Computed values

Calculations on holes in the valence band of Ca6TiO8 [Fm-3m, cubic] with r2SCAN + spin-orbit coupling yield a thermopower S with 1e+18 carriers/cm³ at 600 K of 823 μV K⁻¹, a thermopower S with 1e+19 carriers/cm³ at 600 K of 625 μV K⁻¹, a thermopower S with 1e+20 carriers/cm³ at 600 K of 427 μV K⁻¹ and a thermopower S with 1e+21 carriers/cm³ at 600 K of 234 μV K⁻¹.